Computed values

With r²SCAN, we obtain for Ge diffusing interstitially in α-calcium fluoride (path: the lowest for long-range travel, charge 0) (remark: not checked against measurements) a migration energy ΔE_m of 0.88 eV, a volume of migration, defined as +∂E_m/∂p of -1.3 Å^3, a rate of change of the diffusion barrier with equibiaxial tensile strain in the (001) plane, lowest value over orientations of -60 meV/%, a strain derivative of the migration barrier for biaxial strain in the (001) plane (tensile positive), maximum over orientations of 65 meV/%, a lowest (signed) strain coefficient of the migration energy among orientations, under uniaxial tension along [110] of -96 meV/% and a maximum strain derivative of the migration barrier over orientations, uniaxial stress along [110] (tensile strain positive) of 64 meV/%.
With HSE, we obtain for a Ca–Mg defect pair (CaAl–MgAl) in wurtzite aluminum nitride in P63mc (charge +1, spin 3/2, about Cs symmetry, nucleus: Al with 4 N at 1.86 to 1.90 Å, 5.24 Å from the atom with the most spin, mean of 2 alike) (remark: a state with opposed spins is lower; the ground state is unsure; the isotropic part lacks core polarization) a ²⁷Al isotropic hyperfine coupling constant of -9.20 MHz and a ²⁷Al anisotropic hyperfine constant b (A∥ = a + 2b) of 0.31 MHz.
Calculations on SiF4/C54-TiSi2(131) (Si/Ti-terminated, axis convention a < b < c) with rev-vdW-DF2 (remark: this method missed its lab check on binding energies) yield a ΔG of adsorption at 200 °C and a pressure of 10 Pa, harmonic adsorbate model of 0.60 eV, a ΔG of adsorption at 300 °C and a pressure of 10 Pa, harmonic adsorbate model of 0.82 eV and a ΔG of adsorption at 400 °C and a pressure of 10 Pa, harmonic adsorbate model of 1.04 eV.
Calculations on Cd replacing Sn (CdSn) in rutile tin dioxide in P42/mnm (charge +1, spin 3/2, about C1 symmetry, nucleus: O with 2 Sn at 2.12 to 2.13 Å and 1 Cd at 2.31 Å, with the most spin, mean of 2 alike) with r2SCAN on HSE06 geometries (remark: in a test radical the isotropic part was over 25% off the all-electron value) yield a ¹⁷O isotropic hyperfine coupling constant of -25.5 MHz and a ¹⁷O dipolar hyperfine coupling T (A∥ = a_iso + 2T) of -30.6 MHz.
Calculations on the reaction Al(MeCp)I* → Al(MeCp)* + I* on Al-terminated D023-ZrAl3(110) with harmonic transition-state theory on rev-vdW-DF2 (remark: this method missed its lab check on barriers; no saddle was found on the path) yield a log10 k_b (s⁻¹ per site, unit coverages) at 300 °C of 11.8.
Calculations on the recoil ejection of H from the surface of hydroxylated m-HfO2(-111) (terminal OH 2.3 nm⁻², bridging OH 2.3 nm⁻²) (1.31 nm² slab at 0 K, outermost H launched along the outward normal, 1 bond to substrate O) with r2SCAN molecular dynamics (remark: not checked against measurements) yield a recoil energy threshold of 5.74 eV and an E_th(recoil)/E_removal(frozen atoms) of 1.14.
Calculations on N2H4 on I-precovered Mo(110) (5.3 I/nm²) (simulation cell of 1.12 nm² in the surface plane) with rev-vdW-DF2 yield a shortest N-Mo distance (adsorbate N, surface Mo) of 2.27 Å, a d_max(N-H) within the adsorbate of 1.04 Å and a N–N bond distance in the adsorbate of 1.47 Å.
Calculations on aqueous TiF3-OSi(OH)3 (before any attack on the bond shown by the dash) with ωB97M-V/SMD//B3LYP-D4 yield a Wiberg bond index of the Ti–O bond to the leaving group of 1.07, a net atomic charge of the titanium centre from intrinsic atomic orbitals of 1.73 e, an intrinsic atomic orbital (IAO) charge of the departing oxygen of -0.83 e, a HOMO level of -11.649 eV and an energy of the lowest unoccupied molecular orbital (which may be diffuse) of -0.108 eV.
With rev-vdW-DF2, we obtain for the reaction CH3CCHCCH2* → CH2CCHCCH2* + H* on Al-terminated RuAl(100) precovered with 7.4 Al per nm² (1.07 nm² cell) (remark: not checked against measurements) a ΔE of reaction with adsorbates at infinite separation of 0.10 eV.
Calculations on the post-reaction complex for the gas-phase ligand metathesis TaF5 + SiCl(CH3)3 → TaClF4 + SiF(CH3)3 (in the singlet electronic state) with ωB97X-D3(BJ) yield a r_Ta–F (bond cleaved in the reaction) of 2.21 Å, a Ta-F MBO (bond broken on reaction) of 0.28, a r_Si–Cl (bond cleaved in the reaction) of 4.15 Å, a Si-Cl MBO (bond broken on reaction) of 0.00, a Ta-Cl bond distance (bond that forms during the reaction) of 2.33 Å and a Mayer bond index of the Ta-Cl bond that the reaction creates of 1.08.
Calculations on Pb-substituted perovskite BaTiO3 (4 Pb on Ba sites per 8 formula units) (one special quasirandom structure relaxed to zero stress, space group P42mc, pseudocubic a ≤ b ≤ c) with DFT-LDA (remark: not checked against measurements) yield a cell length a of 3.898 Å, a unit cell parameter b of 3.898 Å, a unit cell parameter c of 4.004 Å, a volume per formula unit of 60.83 Å^3 and an average inter-octahedral bond angle at the shared anions of 172.1 degrees.
Calculations on N diffusing interstitially in cobalt monosilicide (CoSi) in P213 (at 1 bar N2, assuming a dilute solution and no compound formation) with RPBE + harmonic transition-state theory on rescaled r2SCAN geometries and vibrations (remark: not checked against measurements) yield a log10 permeability in atoms/(m·s) at 100 °C of -36.4, a log10 permeability in atoms/(m·s) at 400 °C of -12.3 and a log10 permeability in atoms/(m·s) at 800 °C of -1.1.